Simulation summary

At the r2SCAN+rVV10//rev-vdW-DF2 level, CH surface species on an Al₃Ti(110) slab with aluminum termination (remark: the same calculation in rev-vdW-DF2 missed its lab check) shows a formation energy (against CH4(g) and H2(g)) of 1.32 eV.
According to HISS, interstitial molecular O₂ in amorphous In-Ga-Zn-O with In:Ga:Zn of 1:1:2 (averaged over sites adjacent to voids, EF at the CBM, relative to O₂ gas) (remark: a learned potential made the glass; not checked against measurements, and a related check on crystals missed; without dispersion) has a formation energy (charge 0) of 0.89 eV, a formation energy (charge -1) of -0.11 eV and a formation energy (charge -2) of -1.04 eV.
At the r2SCAN+rVV10//rev-vdW-DF2 level, c-[C(C(CH)(CH₃))CHCHC(CH₃)(O)CHCH] adsorbed on Ru(10-11) (remark: the same calculation in rev-vdW-DF2 missed its lab check) shows a formation energy (against CH4(g), H2O(g) and H2(g)) of 7.84 eV.
At the RPBE//rev-vdW-DF2 level, cyclo[CH₂CH₂CH₂CHCHCH]* on Co(0001) (remark: the same calculation in rev-vdW-DF2 missed its lab check) shows a formation energy (against CH4(g) and H2(g)) of 6.76 eV.
According to RPBE//rev-vdW-DF2, SiF₃ surface species on a TaSi₂(10-12) slab with silicon termination (remark: the same calculation in rev-vdW-DF2 missed its lab check) has a formation energy (against HF(g), SiH4(g) and H2(g)) of -3.61 eV.
At the HSE06 level, N_O in amorphous In-Ga-Zn-O (In:Ga:Zn = 1:4:1) (O site with initial bond lengths O–Ga 1.82, 2.03, 2.18 Å and O–In 2.34 Å, Fermi level at the CBM, chemical potentials from ½N₂ and ½O₂) (remark: a learned potential made the glass; not checked against measurements, and a related check on crystals missed; a single hole may be bound too weakly; one site in one model) shows a formation energy (charge 0) of 4.79 eV.
According to DD-PBE0, nitrogen substituting for oxygen in amorphous indium gallium oxide with In:Ga = 1:1 (EF = EC, referenced to ½N₂ and ½O₂, O site with neighbors Ga (1.89 Å), Ga (1.92 Å), In (2.16 Å) and Ga (2.20 Å) in the pristine host) (remark: a learned potential made the glass; not checked against measurements, and a related check on crystals missed; one site in one model; includes a lasting rearrangement of the glass) has a formation energy (charge +1) of 6.16 eV.
According to rev-vdW-DF2, CHOH* on N/Ti-terminated TiN(100) (remark: this method missed its lab check) has a formation energy (against CH4(g), H2O(g) and H2(g)) of 2.08 eV.
According to HSE06 (relaxed in HSE06), interstitial H₂ in amorphous In-Ga-O (In:Ga = 1:5) (averaged over sites adjacent to voids, EF at the CBM, relative to H₂ gas) (remark: a learned potential made the glass; not checked against measurements) has a formation energy (charge 0, where H2 stays whole) of 0.27 eV.
At the HISS level, one added water molecule (whole or as two hydroxyls) in amorphous In-Zn oxide (In:Zn = 2:1) (at a site beside a void where it rests at charge 0 as two hydroxyls, with O bonded to Zn at 2.05 Å, In at 2.16 Å, In at 2.22 Å, and O bonded to Zn at 1.93 Å, In at 2.12 Å, Fermi level at the conduction band minimum, against water vapour) (remark: a learned potential made the glass; not checked against measurements, and a related check on crystals missed; without dispersion; one site in one model) shows a formation energy (charge 0) of -1.25 eV.
At the RPBE//rev-vdW-DF2 level, Mo(N(CH3)2)2 adsorbed on Si-terminated hexagonal MoSi2(10-11) (remark: the same calculation in rev-vdW-DF2 missed its lab check) shows a formation energy (against Mo(s), CH4(g), NH3(g) and H2(g)) of 4.62 eV.
At the RPBE//rev-vdW-DF2 level, Rh(CH₃)(CO)₂* on Al/Rh-terminated RhAl(110) (remark: the same calculation in rev-vdW-DF2 missed its lab check) shows a formation energy (against Rh(s), CH4(g), H2O(g) and H2(g)) of 4.15 eV.
At the rev-vdW-DF2 level, Al(CH₃CH(CH₂)CH₃)Cl* on Al/Ir-terminated IrAl(110) (remark: this method missed its lab check) shows a formation energy (against Al(s), CH4(g), HCl(g) and H2(g)) of -0.64 eV.
According to r²SCAN, near-interface V_O, monoclinic HfO₂(001) on amorphous SiO₂ (3.5 Å into the monoclinic HfO2 from interface 2, at a site bonded to 3 Hf, Fermi level at the VBM of monoclinic HfO2, against O2 molecules) (remark: one site in one model; the defect moves or rebonds away from this site; not checked against measurements) has a formation energy (charge +2) of 0.21 eV.
According to optB88-vdW//rev-vdW-DF2, Ti(C₆H₆) adsorbate on Al-terminated γ-TiAl (110) (remark: the same calculation in rev-vdW-DF2 missed its lab check) has a formation energy (against Ti(s), CH4(g) and H2(g)) of 4.45 eV.
At the r2SCAN+rVV10//rev-vdW-DF2 level, adsorbed HCOO on Mo(110) with preadsorbed Br at 5.3 atoms/nm² (slab area 1.12 × 10⁻¹⁴ cm² per cell) (remark: the same calculation in rev-vdW-DF2 missed its lab check on clean surfaces; the layer rearranges into a higher form than its reference, and a lower one may exist) shows a formation energy (against H2O(g), CH4(g) and H2(g)) of 0.54 eV and a change in adsorption energy from the clean surface (positive if weaker) of 0.65 eV.